elemental silicon-I, complex of germanium at a substitutional site and platinum at a substitutional site (GeSi–PtSi), spin magnetic moments of 1 and 0 μB in charge states +1 and 0, respectively | DD-r²SCAN + one-dimensional multiphonon theory with HSE06 coupling (remark: the spin is unsure; the pair isn't bound at some charges; the carrier changes its orbital on the way; from an extrapolated curve; such values missed their lab check badly, and real capture can be far faster) | direct multiphonon hole capture cross-section at room temperature, charge state 0: 3.9e-16 cm²
amorphous TeO2, reaction Te-O + HF → Te-F + H-O of one molecule with one Te-O bond, at one 1.99 Å bond picked as typical, with the attacked Te bonded to 4 O, and the leaving O to 2 Te at an angle of 126° to the bond | PBE0-D3(BJ) on r²SCAN+rVV10 geometries (remark: a learned potential made the glass; the molecule splits at another bond first; the attacked bond doesn't fully break) | calculated product-state energy gap of the cell at the Gamma point: 4.18 eV
indium gallium oxide (amorphous, 1 In per 5 Ga), 11 non-hydroxyl O atoms (those within 4 Å of the defect) at interstitial H (charge +1; as a hydroxyl; nearest metals Ga at 2.3 Å, In at 2.6 Å, Ga at 2.7 Å, In at 2.9 Å and In at 2.9 Å) | r²SCAN (remark: not checked against measurements; a learned potential made the glass; without the cell's charged background, about 0.2 eV higher per unit of positive charge) | mean O 1s binding energy shift in the initial-state approximation, relative to the same atoms without the defect: 0.18 eV
polar o-Hf₀.₅Zr₀.₅O₂ co-doped on the cation sublattice with Ba (6.25%) and W (6.25%), zero pressure, single Hf₁₄Zr₁₄Ba₂W₂O₆₄ SQS realization, uniform (no nucleation or domain walls) switching via Pbcm with through-plane O displacement past the cations | HSE06 on r²SCAN+rVV10 geometries | calculated band gap E_g (at the transition state): 3.64 eV
monoclinic ZrO2 [P21/c], C on O's site next to Sr on Zr's site, in its lowest form at each charge | DD-r²SCAN (remark: the supercell may bias an open shell's anisotropy; not checked against measurements) | lowest of the three principal elastic dipole components, charge -1, Fermi level pinned to the VBM (positive = lattice dilation): 12.1 eV | median eigenvalue of P_ij for q = -1 and E_F = E_v (positive = lattice expansion): 23.5 eV | most positive principal value of the elastic dipole tensor for charge state -1, Fermi level pinned at the VBM (positive for an expansive defect): 31.7 eV
nickel disilicide (NiSi₂) [Fm3̄m], interstitial oxygen diffusion | r²SCAN+rVV10 + harmonic transition-state theory on rescaled r²SCAN geometries and vibrations (remark: not checked against measurements) | common logarithm of the diffusion constant in m² s⁻¹ at 100 °C: -18.9 | common logarithm of the diffusion constant in m² s⁻¹ at 400 °C: -13.4 | common logarithm of the diffusion constant in m² s⁻¹ at 800 °C: -10.9 | apparent activation energy of the diffusion coefficient at 400 °C: 0.92 eV | base-10 logarithm of the Arrhenius prefactor for diffusion in m²/s at 400 °C: -6.6
Co at the coincidence interface of Ir(111) with two sheets of graphene, 1 solute per 0.83 nm², 13:16 surface-cell coincidence, twist 13.9°, graphene strain -0.5% and -0.5% | rev-vdW-DF2 (remark: the same calculation in r2SCAN missed its lab check; an idealized interface, with no sites tried inside the graphene) | Rice-Wang strengthening energy per solute atom (negative if embrittling) with the solute on the graphene fracture surface: 4.22 eV
amorphous In-Ga-Zn oxide (In:Ga:Zn = 1:1:2), Ga atom (bonded to 4 O; 3.73 Å from the defect) (the higher in coupling of 2 such) at an O vacancy with one H 4.8 Å away (charge -1; as H on metal; the missing O was bonded to 1 In and 2 Zn; the metals nearest to the vacant site are In at 1.4 Å, Zn at 2.0 Å, Zn at 2.5 Å, Zn at 3.1 Å and Zn at 3.3 Å) | LAK on r²SCAN geometries (remark: such values missed their lab check; a learned potential made the glass; metals trap two of the electrons, and in HSE06 such forms are almost never as stable as charge +1; the sign means little, as η is near 1) | NQCC C_Q for Ga-71: 11.5 MHz
molybdenum (Mo) [Im3̄m], tungsten at a substitutional site (WMo), supercell size: 108 sites | r²SCAN | q_Bader(W): -0.18 e | d_min(W-Mo): 2.73 Å | off-centre shift of tungsten relative to its lattice site: 0.00 Å | CN(W): 8 | relaxation volume: 0.3 Å3 | one-third of the trace of the elastic dipole tensor: 0.5 eV
the gas-phase dissociation TiPh(OMe)3⁺ → TiPh(OMe)2 + OCH3⁺ (rearranged) | ωB97M-V//ωB97X-D3(BJ) (remark: not checked against measurements) | 0 K dissociation energy: 3.35 eV
hydroxylated cubic bixbyite Y₂O₃(111) with 3.1 bridging OH groups per nm², reaction O-Y(MeCp)2* + H2O → O-Y(MeCp)(OH)* + MeCpH (co-reactant's ligand exchange; following O-H* + Y(MeCp)3 → O-Y(MeCp)2* + MeCpH; the grafted Y is bonded to one O and one OH of the surface), 1.94 nm² supercell | transition-state theory on rev-vdW-DF2//r²SCAN+rVV10 (remark: r2SCAN+rVV10 missed its lab check on barriers; the barrier may be largely the molecule's release from another site; the products lie above the transition state) | log10 k (s⁻¹) for barrier crossing from the adsorbed state, 400 °C: 7.1
amorphous 4:1:1 indium-gallium-zinc oxide, In atom (with a share of the trapped electrons; neighbours O at 2.14, 2.15, 2.19 and 2.23 Å; nearest metal In at 2.87 Å; 2.23 Å from the defect) at an O vacancy (charge 0; the missing O was bonded to 3 In and 1 Zn; nearest metals In at 1.9 Å, In at 2.2 Å, Zn at 2.5 Å, In at 2.6 Å and Ga at 3.2 Å) | HSE06 on r²SCAN geometries (remark: such values missed their lab check, which had only other elements; a learned potential made the glass) | C_Q(¹¹⁵In): 241 MHz | electric field gradient asymmetry parameter: 0.73
amorphous In-Ga-Zn oxide (In:Ga:Zn = 3:1:2), O atom (bonded to 1 In, 1 Ga and 2 Zn; 3.32 Å from the defect) at an O vacancy holding one H (charge +1; as H on metal; the missing O was bonded to 1 In and 2 Zn; nearest metals Zn at 1.9 Å, Zn at 2.0 Å, In at 2.1 Å, In at 3.3 Å and Ga at 3.4 Å) | HSE06 on r²SCAN geometries (remark: such values missed their lab check; a learned potential made the glass) | C_Q(¹⁷O): 1.76 MHz
amorphous 2:3:1 indium-gallium-zinc oxide, In atom (neighbours O at 2.11, 2.16, 2.17, 2.17, 2.27 and 2.36 Å; nearest metal In at 3.02 Å; 4.2 Å from the defect) at an O vacancy holding one H (charge 0; as H on metal; the missing O was bonded to 1 In and 2 Ga; nearest metals Ga at 1.7 Å, In at 2.2 Å, Ga at 2.4 Å, Ga at 3.4 Å and Ga at 3.8 Å) | r²SCAN (remark: not checked against measurements; a learned potential made the glass; this method's Ga and In couplings were 30 to 70% too small in two measured radicals; the isotropic part lacks core polarization; this form is never the stable one in HSE06) | a_iso(¹¹⁵In): 92.8 MHz | smallest-magnitude eigenvalue of the In-115 hyperfine matrix: 90.1 MHz | ¹¹⁵In hyperfine coupling tensor principal component (intermediate in magnitude): 90.3 MHz | ¹¹⁵In A-tensor principal value (largest by absolute value): 98.0 MHz
intermediate of the gas-phase ligand exchange Ir(cod)Cp + AlCl3 → Ir(cod)Cl + AlCpCl2, singlet, with both the old and the new bonds; cod: 1,5-cyclooctadiene | ωB97X-D3(BJ) | distance between the Ir and C atoms whose bond is broken in the reaction: 2.34 Å | Ir-C Mayer bond order (bond broken by the reaction): 0.70 | distance between the Al and Cl atoms whose bond is broken in the reaction: 2.20 Å | Al-Cl Mayer bond order (bond broken by the reaction): 0.82 | Ir–Cl separation for the bond created by the reaction: 2.42 Å | Mayer bond order of the Ir–Cl bond formed in the reaction: 0.41
Co adatom defect on a suspended 1T-SnS₂ monolayer | dielectric-dependent range-separated hybrid r²SCAN (remark: at one charge the adatom has sunk in, nearly as a split interstitial; the defect holds the carrier little better than the perfect sheet does; such values missed their lab check) | charge-state transition level (2+/+) referenced to the VBM: 0.53 eV | charge-state transition level (2+/+) under the CBM: 3.06 eV | (+2/+1) transition level referenced to vacuum: -7.50 eV
carbon on oxygen's site with extra hydrogen near the interface of amorphous SiO₂ on amorphous InGaZnO₄, model 2, 3.4 Å into the a-InGaZnO₄ from interface 2 | r²SCAN (remark: one site in one model; a metastable level in HSE06; the glass itself may hold the carrier; the same calculation in HSE06 missed its lab check) | defect level (0/-1) above E_V of a-InGaZnO₄: 1.11 eV
bixbyite diindium trioxide, complex of gallium on the indium site and tungsten on the indium site (GaIn–WIn), charge +3, on the In site with 6 O at 2.13 to 2.23 Å, atom: W with 6 O at 1.85 to 2.11 Å, part of the defect | PBEsol ΔSCF on r²SCAN geometries (remark: such values missed their lab check, which had only other elements) | ΔE_B(W 4f) relative to W_In (q = +3): -0.10 eV
gas-phase reaction Ti(NHtBu)(OMe)3 → Ti(OMe)3 + NHtBu | a collision-limit estimate on PBE0-D3(BJ) (remark: not checked against measurements) | maximum possible log10 k∞ at 200 °C, k∞ in s⁻¹: -13.5 | maximum possible log10 k∞ at 300 °C, k∞ in s⁻¹: -7.5 | maximum possible log10 k∞ at 400 °C, k∞ in s⁻¹: -3.3
indium zinc oxide (amorphous, 1 In per 1 Zn), O atom (of a hydroxyl; neighbours Zn at 2.07 Å (which has 4 O), Zn at 2.07 Å (4 O), Zn at 2.07 Å (4 O); H at 0.987 Å; 0.99 Å from the defect) at interstitial H (charge +1; as a hydroxyl; nearest metals Zn at 2.3 Å, Zn at 2.3 Å, Zn at 2.6 Å, Zn at 2.9 Å and In at 3.0 Å) | r²SCAN ΔSCF (remark: a learned potential made the glass; without the cell's charged background, about 0.2 eV higher per unit of positive charge) | O 1s core-level shift (CLS) from the mean O binding energy in the pristine film: 1.52 eV
gallium mononitride (GaN) [P6₃mc], ordered alloy with Al substituting for 1 of 2 Ga atoms, wurtzite phase, neutral GaAlN₂ cell with P3m1 symmetry, Al ordered in complete (0001) layers | r²SCAN (remark: good to about 1 Å³) | volume change per Al atom relative to the pure host: -2.0 Å3
bare Pt(111) surface, C atom (bonded to H and 2 O) of intact adsorbed HCOOH, adsorbed at an areal density of 0.94/nm² | r²SCAN ΔSCF on r²SCAN+rVV10 geometries | binding energy of the C 1s photoemission line (zero at the Fermi level, calibrated using one measured line): 287.60 eV
CH₃CH₂I* dissociation to C₂H₅* + I* on I/Rh(111) with an initial coverage of 5.0 I atoms/nm², supercell area of 1.01 nm² | harmonic transition-state theory on RPBE//rev-vdW-DF2 | log10 k_b (s⁻¹ per site, unit coverages) at 300 °C: 6.5
reconstructed clean C54-TiSi₂(001) after adsorption of 11.5 F per nm², 1.57 nm² supercell | rev-vdW-DF2//r²SCAN+rVV10 (remark: a rebuilt layer, which a real surface needn't reach) | φ: 5.10 eV | Φ(modified) − Φ(unmodified): 0.52 eV